First-principles data

r2SCAN run on Sr2SbCl in R-3m, (0001) surface finished: E_vac − E_VBM = 3.3 eV